| formula | space group | functional | result |
|---|---|---|---|
| Na3ReCl7 | Cm | r²SCAN+rVV10 | electron occupation of the 5d subshell per rhenium atom 4.9; centroid of the occupied Re 5d PDOS (E_VBM = 0) -2.95 eV; electron occupation of the 3p subshell per chlorine atom 5.5; centroid of the occupied Cl 3p PDOS (E_VBM = 0) -2.45 eV |
| ordered Zr0.5Ti0.5V2 | I-4m2 | DFT-r2SCAN | electron occupation of the 4d subshell per zirconium atom 3.2; DOS-weighted average of E − EF over occupied Zr 4d states -1.30 eV; electron occupation of the 3d subshell per titanium atom 2.8; DOS-weighted average of E − EF over occupied Ti 3d states -0.95 eV; electron occupation of the 3d subshell per vanadium atom 4.0; DOS-weighted average of E − EF over occupied V 3d states -1.16 eV |
| Hf3AlO | Cmcm | DFT-r2SCAN | electron occupation of the 5d subshell per hafnium atom 2.9; DOS-weighted average of E − EF over occupied Hf 5d states -2.15 eV; electron occupation of the 3p subshell per aluminum atom 2.4; DOS-weighted average of E − EF over occupied Al 3p states -2.62 eV; electron occupation of the 2p subshell per oxygen atom 4.8; DOS-weighted average of E − EF over occupied O 2p states -7.46 eV |
| SrIr2Al5 | Immm | DFT-r2SCAN | electron occupation of the 5d subshell per iridium atom 8.3; DOS-weighted average of E − EF over occupied Ir 5d states -3.21 eV; electron occupation of the 3p subshell per aluminum atom 2.2; DOS-weighted average of E − EF over occupied Al 3p states -3.42 eV |
| C14H12O4S | Cc | r²SCAN+rVV10 | electron occupation of the 2p subshell per carbon atom 2.8; centroid of the occupied C 2p PDOS (E_VBM = 0) -4.61 eV; electron occupation of the 1s subshell per hydrogen atom 0.7; centroid of the occupied H 1s PDOS (E_VBM = 0) -5.18 eV; electron occupation of the 2p subshell per oxygen atom 4.6; centroid of the occupied O 2p PDOS (E_VBM = 0) -3.69 eV |
| CsCeF4 | Pnma | r²SCAN+U | electron occupation of the 2p subshell per fluorine atom 5.6; centroid of the occupied F 2p PDOS (E_VBM = 0) -5.07 eV |
| La2NiPaS5 | Cmc2_1 | DFT-r2SCAN | electron occupation of the 5f subshell per protactinium atom 1.7; DOS-weighted average of E − EF over occupied Pa 5f states -1.58 eV; electron occupation of the 3p subshell per sulfur atom 4.5; DOS-weighted average of E − EF over occupied S 3p states -4.07 eV |
| Y2AuGa8 | P4/mmm | DFT-r2SCAN | electron occupation of the 4p subshell per gallium atom 2.0; DOS-weighted average of E − EF over occupied Ga 4p states -3.65 eV |
| ScNb2Mn9 | C2/m | DFT-r2SCAN | electron occupation of the 3d subshell per scandium atom 1.9; DOS-weighted average of E − EF over occupied Sc 3d states -1.67 eV; electron occupation of the 4d subshell per niobium atom 4.5; DOS-weighted average of E − EF over occupied Nb 4d states -1.95 eV; electron occupation of the 3d subshell per manganese atom 5.7; DOS-weighted average of E − EF over occupied Mn 3d states -2.96 eV |
| SrPtBi2 | Cmmm | r²SCAN+rVV10 | electron occupation of the 5d subshell per platinum atom 9.2; DOS-weighted average of E − EF over occupied Pt 5d states -3.54 eV; electron occupation of the 6s subshell per bismuth atom 1.8; DOS-weighted average of E − EF over occupied Bi 6s states -11.44 eV; electron occupation of the 6p subshell per bismuth atom 3.6; DOS-weighted average of E − EF over occupied Bi 6p states -3.18 eV |
| Ca2YSnN | P4/mmm | DFT-r2SCAN | electron occupation of the 4d subshell per yttrium atom 1.8; DOS-weighted average of E − EF over occupied Y 4d states -2.32 eV; electron occupation of the 5s subshell per tin atom 1.5; DOS-weighted average of E − EF over occupied Sn 5s states -7.17 eV; electron occupation of the 5p subshell per tin atom 4.0; DOS-weighted average of E − EF over occupied Sn 5p states -1.66 eV |
| Tl3Pb4 | I4/mmm | DFT-r2SCAN | electron occupation of the 6p subshell per lead atom 2.1; DOS-weighted average of E − EF over occupied Pb 6p states -2.68 eV |